DFT results

Crystal & Space group & Method & Result \\
\hline
CsVPS$_5$ & P$\bar{1}$ & r2SCAN+rVV10 & elastic constant (C45) -3.3 GPa; elastic constant (C46) -0.1 GPa; elastic constant (C56) 0.4 GPa \\
Y$_3$Mg$_4$S$_8$ & C2/m & r²SCAN & elastic constant (C11) 163 GPa; elastic constant (C12) 35.0 GPa; elastic constant (C13) 34.2 GPa; elastic constant (C22) 164 GPa; elastic constant (C23) 33.9 GPa; elastic constant (C33) 157 GPa \\
Y3Zn4Ga2 & C2/m & r²SCAN & elastic constant (C46) -4.0 GPa \\
Ta$_4$Nb$_3$Au$_2$ & C2/m & r²SCAN & elastic constant (C11) 273 GPa; elastic constant (C12) 171 GPa; elastic constant (C13) 132 GPa; elastic constant (C22) 252 GPa; elastic constant (C23) 178 GPa; elastic constant (C33) 275 GPa \\
Hf & P6/mmm & r²SCAN & elastic constant (C11) 207 GPa; elastic constant (C12) 75.8 GPa; elastic constant (C13) 45.8 GPa; elastic constant (C33) 262 GPa; elastic constant (C44) 58.0 GPa \\
MnAu$_4$Zn$_3$ & P4/mmm & r²SCAN & elastic constant (C11) 141 GPa; elastic constant (C12) 124 GPa; elastic constant (C13) 128 GPa; elastic constant (C33) 139 GPa; elastic constant (C44) 54.8 GPa; elastic constant (C66) 57.4 GPa \\
FeRhPd$_2$Pt$_2$ & Pmc2$_1$ & r²SCAN & elastic constant (C44) 64.1 GPa; elastic constant (C55) 119 GPa; elastic constant (C66) 121 GPa \\
MnNi6As & P4/mmm & r²SCAN & elastic constant (C11) 330 GPa; elastic constant (C12) 94.9 GPa; elastic constant (C13) 147 GPa; elastic constant (C33) 278 GPa; elastic constant (C44) 111 GPa; elastic constant (C66) 55.3 GPa \\
C$_{10}$H$_{12}$N$_6$O$_2$ & P2$_1$/c & r2SCAN+rVV10 & elastic constant (C44) 13.8 GPa; elastic constant (C55) 6.2 GPa; elastic constant (C66) 3.0 GPa; elastic constant (C15) -0.8 GPa; elastic constant (C25) -3.0 GPa; elastic constant (C35) 0.3 GPa \\
BaCuInS$_3$ & Cmcm & r²SCAN & elastic constant (C11) 125 GPa; elastic constant (C12) 39.0 GPa; elastic constant (C13) 31.7 GPa; elastic constant (C22) 83.0 GPa; elastic constant (C23) 39.1 GPa; elastic constant (C33) 98.0 GPa \\
SnBr$_2$ & Pnma & r2SCAN+rVV10 & elastic constant (C11) 19.9 GPa; elastic constant (C12) 11.6 GPa; elastic constant (C13) 14.0 GPa; elastic constant (C22) 35.3 GPa; elastic constant (C23) 9.6 GPa; elastic constant (C33) 21.1 GPa \\
La$_2$PdScO$_6$ & C2/m & r²SCAN & elastic constant (C44) 59.3 GPa; elastic constant (C55) 77.4 GPa; elastic constant (C66) 54.5 GPa; elastic constant (C15) -30.7 GPa; elastic constant (C25) -29.6 GPa; elastic constant (C35) -21.3 GPa \\